DFT results

| crystal | space group | theory | result |
|---|---|---|---|
| trigonal CaMgAu2Zn2 | No. 164 | DFT-r2SCAN | electrons per atom (filled shells, Au 5d) 9.8; band centre from the Fermi level (filled shells, Au 5d) -4.93 eV; electrons per atom (filled shells, Zn 3d) 10; band centre from the Fermi level (filled shells, Zn 3d) -7.55 eV |
| orthorhombic LaCuGaAl2 | No. 44 | DFT-r2SCAN | electrons per atom (filled shells, La 5d) 2.4; band centre from the Fermi level (filled shells, La 5d) -2.16 eV; electrons per atom (filled shells, La 4f) 0.1; band centre from the Fermi level (filled shells, La 4f) -1.67 eV; electrons per atom (filled shells, Cu 3d) 9.7; band centre from the Fermi level (filled shells, Cu 3d) -3.53 eV |
| orthorhombic Ca3MoN4 | No. 31 | DFT-r2SCAN | electrons per atom (filled shells, Mo 4d) 3.8; band centre from the valence band top (filled shells, Mo 4d) -3.09 eV; electrons per atom (filled shells, N 2p) 4.4; band centre from the valence band top (filled shells, N 2p) -1.56 eV |
| K3ThCl7 | Cm | r2SCAN+rVV10 | electrons per atom (filled shells, K 3p) 6.0; band centre from the valence band top (filled shells, K 3p) -11.27 eV; electrons per atom (filled shells, Th 6d) 2.0; electrons per atom (filled shells, Th 5f) 0.6; band centre from the valence band top (filled shells, Th 5f) -1.11 eV; electrons per atom (filled shells, Cl 3p) 5.6 |
| orthorhombic Zr3Ni6P5 | No. 59 | DFT-r2SCAN | electrons per atom (filled shells, Zr 4d) 3.2; band centre from the Fermi level (filled shells, Zr 4d) -3.17 eV; electrons per atom (filled shells, Ni 3d) 8.9; band centre from the Fermi level (filled shells, Ni 3d) -2.61 eV; electrons per atom (filled shells, P 3p) 3.8; band centre from the Fermi level (filled shells, P 3p) -5.14 eV |
| La4SnSeS2 | P2/m | r2SCAN+rVV10 | electrons per atom (filled shells, La 5d) 2.0; electrons per atom (filled shells, La 4f) 0.2; band centre from the Fermi level (filled shells, La 4f) -2.08 eV; electrons per atom (filled shells, Sn 5s) 1.3; band centre from the Fermi level (filled shells, Sn 5s) -6.89 eV; electrons per atom (filled shells, Sn 5p) 2.9 |
| Y3Pd8Au | R3m | DFT-r2SCAN | electrons per atom (filled shells, Y 4d) 1.9; band centre from the Fermi level (filled shells, Y 4d) -2.73 eV; electrons per atom (filled shells, Pd 4d) 9.3; band centre from the Fermi level (filled shells, Pd 4d) -2.94 eV; electrons per atom (filled shells, Au 5d) 9.7; band centre from the Fermi level (filled shells, Au 5d) -4.17 eV |
| silinaite (NaLiSi2O5·2H2O) | - | DFT-r2SCAN | electrons per atom (filled shells, H 1s) 0.4; band centre from the valence band top (filled shells, H 1s) -6.31 eV; electrons per atom (filled shells, Si 3p) 0.9; band centre from the valence band top (filled shells, Si 3p) -4.29 eV; electrons per atom (filled shells, O 2p) 5.2; band centre from the valence band top (filled shells, O 2p) -2.52 eV |
| Ca3CrN4 | Pbca | DFT-r2SCAN | electrons per atom (filled shells, Cr 3d) 4.2; band centre from the valence band top (filled shells, Cr 3d) -3.28 eV; electrons per atom (filled shells, N 2p) 4.4; band centre from the valence band top (filled shells, N 2p) -1.99 eV |
| monoclinic Na2BeB2O5 | No. 15 | DFT-r2SCAN | electrons per atom (filled shells, B 2p) 1.1; band centre from the valence band top (filled shells, B 2p) -4.12 eV; electrons per atom (filled shells, O 2p) 5.0; band centre from the valence band top (filled shells, O 2p) -2.37 eV |
| monoclinic PbGa4S7 | No. 7 | DFT-r2SCAN | electrons per atom (filled shells, Pb 6s) 1.9; band centre from the valence band top (filled shells, Pb 6s) -6.57 eV; electrons per atom (filled shells, Pb 6p) 1.4; electrons per atom (filled shells, Ga 4s) 1.0; band centre from the valence band top (filled shells, Ga 4s) -7.20 eV; electrons per atom (filled shells, Ga 4p) 1.7 |
| orthorhombic Fe2NiPt5 | No. 55 | DFT-r2SCAN | electrons per atom (filled shells, Fe 3d) 6.4; band centre from the Fermi level (filled shells, Fe 3d) -4.18 eV; electrons per atom (filled shells, Ni 3d) 8.7; band centre from the Fermi level (filled shells, Ni 3d) -2.25 eV; electrons per atom (filled shells, Pt 5d) 9.0; band centre from the Fermi level (filled shells, Pt 5d) -3.78 eV |
| triclinic C13H10N2O8 | No. 2 | r2SCAN+rVV10 | electrons per atom (filled shells, C 2p) 2.5; band centre from the valence band top (filled shells, C 2p) -4.95 eV; electrons per atom (filled shells, H 1s) 0.6; band centre from the valence band top (filled shells, H 1s) -6.83 eV; electrons per atom (filled shells, O 2p) 4.7; band centre from the valence band top (filled shells, O 2p) -3.31 eV |
| tetragonal CaZrBi | No. 139 | r2SCAN+rVV10 | electrons per atom (filled shells, Zr 4d) 3.2; band centre from the Fermi level (filled shells, Zr 4d) -1.35 eV; electrons per atom (filled shells, Bi 6s) 1.7; band centre from the Fermi level (filled shells, Bi 6s) -11.40 eV; electrons per atom (filled shells, Bi 6p) 4.4; band centre from the Fermi level (filled shells, Bi 6p) -2.97 eV |
| monoclinic GeCl2·2H2O | No. 14 | r2SCAN+rVV10 | electrons per atom (filled shells, Ge 4s) 1.8; band centre from the valence band top (filled shells, Ge 4s) -4.77 eV; electrons per atom (filled shells, Ge 4p) 1.3; band centre from the valence band top (filled shells, Ge 4p) -2.40 eV; electrons per atom (filled shells, O 2p) 4.9; band centre from the valence band top (filled shells, O 2p) -5.16 eV |
| hexagonal Hf6CuSn2 | No. 189 | DFT-r2SCAN | electrons per atom (filled shells, Hf 5d) 3.1; band centre from the Fermi level (filled shells, Hf 5d) -1.62 eV; electrons per atom (filled shells, Cu 3d) 9.5; band centre from the Fermi level (filled shells, Cu 3d) -3.99 eV; electrons per atom (filled shells, Sn 5s) 1.3; band centre from the Fermi level (filled shells, Sn 5s) -8.02 eV |
| orthorhombic CrPd4Pt | No. 47 | DFT-r2SCAN | electrons per atom (filled shells, Cr 3d) 4.8; band centre from the Fermi level (filled shells, Cr 3d) -1.86 eV; electrons per atom (filled shells, Pd 4d) 9.3; band centre from the Fermi level (filled shells, Pd 4d) -2.82 eV; electrons per atom (filled shells, Pt 5d) 9.0; band centre from the Fermi level (filled shells, Pt 5d) -3.01 eV |
| monoclinic K2Cu3PdF12 | No. 5 | r2SCAN+U | electrons per atom (filled shells, F 2p) 5.7; band centre from the valence band top (filled shells, F 2p) -2.90 eV |
| rhombohedral cobalt hydroxyfluoride | No. 160 | r2SCAN+U+rVV10 | electrons per atom (filled shells, Co 3d) 7.2; band centre from the valence band top (filled shells, Co 3d) -2.32 eV; electrons per atom (filled shells, O 2p) 5.2; band centre from the valence band top (filled shells, O 2p) -3.94 eV; electrons per atom (filled shells, H 1s) 0.3; band centre from the valence band top (filled shells, H 1s) -6.84 eV |
| cubic CaYPdGa | No. 216 | DFT-r2SCAN | electrons per atom (filled shells, Ga 4p) 2.7; band centre from the Fermi level (filled shells, Ga 4p) -1.62 eV |
| cubic Mn4P6ON12 | No. 217 | DFT-r2SCAN | electrons per atom (filled shells, Mn 3d) 5.2; band centre from the valence band top (filled shells, Mn 3d) -2.00 eV; electrons per atom (filled shells, P 3p) 1.4; band centre from the valence band top (filled shells, P 3p) -7.49 eV; electrons per atom (filled shells, O 2p) 5.3; band centre from the valence band top (filled shells, O 2p) -4.30 eV |
| Sr2La2Cr3MoO12 | C2/m | r2SCAN+U | electrons per atom (filled shells, La 5d) 1.1; band centre from the valence band top (filled shells, La 5d) -3.95 eV; electrons per atom (filled shells, La 4f) 0.2; band centre from the valence band top (filled shells, La 4f) -2.99 eV; electrons per atom (filled shells, Cr 3d) 4.1; band centre from the valence band top (filled shells, Cr 3d) -2.82 eV |
| tetragonal Sc4Ag3Sn | No. 123 | DFT-r2SCAN | electrons per atom (filled shells, Sn 5p) 3.5; band centre from the Fermi level (filled shells, Sn 5p) -2.79 eV |
| tetragonal PdGa4Al | No. 140 | DFT-r2SCAN | electrons per atom (filled shells, Al 3p) 1.9; band centre from the Fermi level (filled shells, Al 3p) -4.68 eV |
| tetragonal Sr2LaRh4Sb3 | No. 115 | DFT-r2SCAN | electrons per atom (filled shells, Sb 5s) 1.6; band centre from the Fermi level (filled shells, Sb 5s) -10.04 eV; electrons per atom (filled shells, Sb 5p) 3.6; band centre from the Fermi level (filled shells, Sb 5p) -3.52 eV |
| monoclinic Zr2TiNi2Pd2As4 | No. 6 | DFT-r2SCAN | electrons per atom (filled shells, Pd 4d) 9.2; band centre from the Fermi level (filled shells, Pd 4d) -3.68 eV; electrons per atom (filled shells, As 4s) 1.6; band centre from the Fermi level (filled shells, As 4s) -12.10 eV; electrons per atom (filled shells, As 4p) 3.8; band centre from the Fermi level (filled shells, As 4p) -4.23 eV |
| tetragonal LaIrGa2Al4 | No. 123 | DFT-r2SCAN | electrons per atom (filled shells, La 5d) 2.2; band centre from the Fermi level (filled shells, La 5d) -2.48 eV; electrons per atom (filled shells, La 4f) 0.2; band centre from the Fermi level (filled shells, La 4f) -1.43 eV; electrons per atom (filled shells, Ir 5d) 8.3; band centre from the Fermi level (filled shells, Ir 5d) -3.29 eV |
| Zn3Ga3Al | P63/m | DFT-r2SCAN | electrons per atom (filled shells, Zn 3d) 10; band centre from the Fermi level (filled shells, Zn 3d) -7.91 eV; electrons per atom (filled shells, Ga 4s) 1.3; band centre from the Fermi level (filled shells, Ga 4s) -5.71 eV; electrons per atom (filled shells, Ga 4p) 2.3; band centre from the Fermi level (filled shells, Ga 4p) -4.47 eV |
| trigonal TiTa2Se2S4 | No. 156 | r2SCAN+rVV10 | electrons per atom (filled shells, Ti 3d) 2.8; band centre from the Fermi level (filled shells, Ti 3d) -2.31 eV; electrons per atom (filled shells, Ta 5d) 3.8; electrons per atom (filled shells, Se 4p) 4.4; band centre from the Fermi level (filled shells, Se 4p) -2.56 eV; electrons per atom (filled shells, S 3p) 4.4 |
| V2Rh5Pt5 | C2/m | DFT-r2SCAN | electrons per atom (filled shells, V 3d) 3.7; band centre from the Fermi level (filled shells, V 3d) -2.52 eV; electrons per atom (filled shells, Rh 4d) 8.2; band centre from the Fermi level (filled shells, Rh 4d) -2.92 eV; electrons per atom (filled shells, Pt 5d) 8.8; band centre from the Fermi level (filled shells, Pt 5d) -4.07 eV |
| rhombohedral K4TlNp3Se8 | No. 166 | r2SCAN+rVV10 | electrons per atom (filled shells, Np 5f) 4.0; band centre from the Fermi level (filled shells, Np 5f) -0.90 eV; electrons per atom (filled shells, Se 4p) 4.7; band centre from the Fermi level (filled shells, Se 4p) -2.43 eV |
| orthorhombic YBCO6.5 | No. 69 | r2SCAN+U | electrons per atom (filled shells, Ba 5p) 5.9; band centre from the valence band top (filled shells, Ba 5p) -11.11 eV; electrons per atom (filled shells, Y 4d) 1.2; band centre from the valence band top (filled shells, Y 4d) -3.26 eV; electrons per atom (filled shells, Cu 3d) 9.2; band centre from the valence band top (filled shells, Cu 3d) -3.71 eV |